aqueous oxidation of the Si-Si bond of SiH2-SiH2 in the ring SiH2(SiH2)4 (a cluster model of amorphous silicon) by H2O2, 1 M etchant, +3 explicit H2O, multi-step oxidation | B3LYP-D4/C-PCM (remark: this method missed its lab check) | free energy rise between the two structures that determine the ωB97M-V barrier (25 °C): 126.8 kJ/mol
H2F3⁻-mediated Si–O bond scission in the SiO2 model cluster Si(OH)F2-OSi(OH)3 in water, 3 additional explicit H₂O, etchant at 1 mol L⁻¹, associative reaction path | B3LYP-D4/C-PCM (remark: this method missed its lab check) | free energy rise between the two structures that determine the ωB97M-V barrier (25 °C): 30.9 kJ/mol
the aqueous cleavage of the Si-C bond of SiF3-CH2NH2 (a cluster model of a low-k film, as made or after a plasma) by OH⁻, 3 further explicit waters, etchant at 1 mol/L, associative path | B3LYP-D4/C-PCM (remark: this method missed its lab check) | free energy rise between the two structures that determine the ωB97M-V barrier (25 °C): 130.4 kJ/mol
aqueous cleavage of the Si-H bond of Si-H on the dimer of a nine-atom cage cut from Si(100) and capped with H (a cluster model of silicon) by HF with H3O⁺, direct reaction with 1 M pre-associated etchant without forming an adduct, 3 extra explicit solvent waters | B3LYP-D4/C-PCM (remark: this method missed its lab check) | free energy rise between the two structures that determine the ωB97M-V barrier (25 °C): 154.7 kJ/mol
B(OH)2-OSi(OH)3 + F⁻ reaction in water (B-O cleavage, borosilicate glass cluster model), 6 additional explicit H₂O, etchant at 1 mol L⁻¹, associative reaction path | B3LYP-D4/C-PCM (remark: this method missed its lab check) | free energy rise between the two structures that determine the ωB97M-V barrier (25 °C): 53.3 kJ/mol
OH⁻-mediated Ge–Si bond scission in the SiGe model cluster Ge(SiH3)(OH)2-SiH3 in water, 6 additional explicit H₂O, etchant at 1 mol L⁻¹, associative reaction path | B3LYP-D4/C-PCM (remark: this method missed its lab check; ωB97M-V's barriers for Ge and SiGe are far above those from measured etch rates) | free energy rise between the two structures that determine the ωB97M-V barrier (25 °C): 74.3 kJ/mol
hydrolytic cleavage of the Ge–O bond in aqueous Ge(OH)3-OH, associative mechanism, in pure water, 3 extra water molecules treated explicitly | B3LYP-D4/C-PCM (remark: this method missed its lab check) | free energy rise between the two structures that determine the ωB97M-V barrier (25 °C): 55.1 kJ/mol
SiF3-SiH(SiH3)2 + HO2⁻ reaction in water (Si–Si bond oxidation, silicon cluster model), 1 M etchant, +3 explicit H2O, multi-step oxidation | B3LYP-D4/C-PCM (remark: this method missed its lab check; another path, with a much lower barrier, may be taken instead) | free energy rise between the two structures that determine the ωB97M-V barrier (25 °C): 25.7 kJ/mol